Calculated properties

We ran r²SCAN+rVV10 on the point defect B_Li in ferroelectric lithium tantalate (sublattice concentration 1/8) and found that its ΔE_sub is 4.48 eV. When Nb4Ni3Pt [Fmm2] is calculated with PET-OMat-S (machine-learned potential), the formation energy is -0.25 eV per atom. When ScBiO3(0 0 1) [P21/c] (slab thickness = 7.5 Å) is calculated with HISS, the calculated bandgap energy is 4.93 eV. We ran r2SCAN on CuGe(10-10) [P63/mmc] (slab thickness = 13.1 Å) and found that its mean distance to the closest neighbouring atom is 2.439 Å, its z_max − z_min of the slab's atomic positions is 11.50 Å and its smallest interatomic separation is 2.418 Å. When ordered NaBr0.2I0.8(0 0 1) [I4/mmm] (slab thickness = 15.8 Å) is calculated with r²SCAN+SOC (remark: doubtful: it includes the strain energy of another functional's geometry), the surface energy is 0.13 J m⁻². When the neutral point defect V_Zn in MgCdZnO3 [P63mc] (48-atom supercell, referenced to the pure elements) is calculated with HSE06, the formation enthalpy is 6.56 eV. We ran HSE06 on the (110) surface of RaO [Fm-3m] (10.0 Å film) and found that its mean distance to the closest neighbouring atom is 2.685 Å, its z_max − z_min of the slab's atomic positions is 7.929 Å and its smallest interatomic separation is 2.616 Å. When CaGa2SiN4 [I-42m] is calculated with TASK, the electron band mass is 0.26 m_0. We ran rev-vdW-DF2 on a free-standing 2D crystal of ZrTi2Te6 [P-31m] (1 monolayer) and found that its formation energy is -0.68 eV per atom. We ran PBEsol on PtNi2Cu4 [R3m] and found that its unit cell dimension a is 2.578 Å and its c lattice constant is 42.97 Å. We ran PBEsol on the point defect Cu_Ni in MgNiAu6 [P4/mmm] (sublattice concentration 1/4) and found that its electronic density of states near the Fermi level (within about 0.4 eV) is 0.445 states/eV per atom. We ran MACE-MPA-0+D3(BJ) (machine-learned potential) on K2Li2TiS4 [P1] and found that its formation energy is -1.38 eV per atom. We ran r2SCAN on the neutral point defect C_i in Ta2VMoC2 [P3m1] (24-atom supercell, referenced to the pure elements) and found that its formation enthalpy is -0.23 eV. When YScAgCu(1 1 0) [P4mm] (slab thickness = 11.9 Å) is calculated with HSE06, the calculated bandgap energy is 0.00 eV. When InCrO3(0 0 1) [Pnma] (slab thickness = 10.3 Å) is calculated with HSE06 (remark: not the ground state), the maximum local spin moment is 2.593 μ_B. When L21 ScNi2Al(1 1 0) (slab thickness = 6.3 Å) is calculated with MACE-MPA-0 (machine-learned potential), the surface energy is 1.41 J m⁻². When Mg4IrPtAl2 [P-6m2] is calculated with r²SCAN-L, the electronic density of states near the Fermi level (within about 0.2 eV) is 0.439 states/eV per atom. When SbSe11Cl6 [Cm] (far pair) is calculated with r²SCAN+D3(BJ) (remark: doubtful: the reference from which the result counts may be unsound), the pair binding energy (negative = bound) is -1.365 eV. When the neutral point defect V_Ti (site 1 of 3) in Ti5Ga2Sn [Fmmm] (supercell size: 32 atoms) is calculated with HSE06, the electronic density of states near the Fermi level (within about 0.4 eV) is 0.738 states/eV per atom. We ran PBEsol on Cu2HgSnSe3Te [Cm] and found that its electronic density of states near the Fermi level (within about 0.4 eV) is 0.172 states/eV per atom. When the neutral point defect Ru_Al in ZrRuAl [Cmcm] (supercell size: 36 atoms) is calculated with PBEsol, the electronic density of states near the Fermi level (within about 0.4 eV) is 0.646 states/eV per atom. When the point defect C_Ge (site 2 of 2) in ordered Sn0.125Ge0.25Si0.625 [Pmm2] (sublattice concentration 1/8) is calculated with r2SCAN, the ΔE_sub is 1.78 eV. When the (010) surface of Mg2La3Au3Sn [Amm2] (6.5 Å film) is calculated with HSE06, the electronic density of states near the Fermi level (within about 0.2 eV) is 0.836 states/eV per atom. We ran HSE06 on a neutral In interstitial in In7Sn2 [P-31m] (27-atom cell) and found that its electronic density of states near the Fermi level (within about 0.4 eV) is 0.427 states/eV per atom.